Simulation summary

orthorhombic Si₂SnGe (Pmm2, orthorhombic) by GFN1-xTB (tight binding) => bulk modulus 77 GPa
(112̄0) hexagonal WZrC₂ surface (P6̄m2, hexagonal), 6.1 Å thick film by GGA-PBEsol (remark: doubtful) => density of states within about 0.2 eV of the Fermi level 0.379 states/eV per atom
monoclinic SnGe₃Si₂N₈ (Pm, monoclinic), Va_N⁰ (site 1 of 8), calculated in a cell of 28 atoms by GGA-PBEsol (remark: doubtful) => net spin moment of the cell 0.224 μB, largest spin moment on one atom 0.021 μB
trigonal WTaTiN₃ (P3m1, trigonal) by GGA-PBEsol => density of states within about 0.4 eV of the Fermi level 0.277 states/eV per atom
L12 La3In (Pm-3m), neutral La vacancy, 32-atom cell, In-rich by GGA-PBEsol (remark: doubtful) => formation energy 0.95 eV
cubic SnBaO₃, Va_Sn⁰, calculated in a cell of 35 atoms by LDA => net spin moment of the cell 4 μB, largest spin moment on one atom 0.389 μB
(112̄0) rhombohedral InBP₂ surface (R3m, rhombohedral), 5.5 Å thick film by PET-MAD-S 1.6 (machine-learned potential) => surface energy 0.32 J/m²
monoclinic ReMoSe₄ (Cm, monoclinic) by PET-OMAD-S (machine-learned potential) (remark: doubtful: it includes the strain energy of another functional's geometry) => formation energy -0.43 eV per atom
hexagonal MoW₃S₈ (P6̄m2, hexagonal), Cuᵢ⁰, 48-atom supercell, referenced to the pure elements by vdW-DF-cx (remark: doubtful: it includes the strain energy of another functional's geometry) => formation energy 2.08 eV
stannite Cu2CdSnS4 (I-42m), Mg substituting for Cu, 12.5% Mg by r²SCAN => lattice constant a 5.627 Å, lattice constant c 10.99 Å, mean distance from the doped site to its 4 nearest neighbours 2.447 Å, change in volume per atom 2.596 %
hexagonal TaC (P6₃/mmc, hexagonal) by GGA-PBE => lattice constant a 3.710 Å, lattice constant c 4.418 Å
Li3Cl2I (I4/mmm) by PET-OMAD-S (machine-learned potential) => lowest optical phonon at the zone centre (negative if imaginary) -103.5 cm⁻¹